compound & space group & system & functional & result \\
\hline
(10-12) GaAu$_2$Mg surface & P6$_3$/mmc, hexagonal & outermost layer half a layer of Au, subsurface MgAu & r²SCAN & outward shift δz of outer Au atoms with respect to mid-slab -0.37 angstrom \\
Sr3ZnNb2O9 & P-3m1 & (10-11) surface, ending in half a plane of ZnO2 over SrO & r²SCAN & outward shift δz of outer Zn atoms with respect to mid-slab -0.55 angstrom \\